First-principles data

Compound  Space group  Theory  Shear modulus (Hill average) [GPa]  Young's modulus (Hill average) [GPa]  Elastic constant C11 [GPa]  Elastic constant C12 [GPa]  Elastic constant C13 [GPa]  Elastic constant C33 [GPa]
CsRbO8BrCl  R3m  MACE-MPA-0+D3(BJ) (machine-learned potential)  3.86  10.69  20.00  10.13  15.13  21.19